Crystal & Space group & Case & Method & d_NN(F–Bi) at q = +1 [Å] & F off-site displacement, q = +1 [Å] & d_NN(F–Bi) at q = -1 [Å] & F off-site displacement, q = -1 [Å] \\
\hline
rhombohedral Bi2Te3 & R-3m & substitutional F on the Te site, Wyckoff 3a site, 6-fold coordinated by Bi, mean neighbour distance 3.27 Å & DD-RSH-CAM & 2.50 & 1.24 & 2.53 & 1.36 \\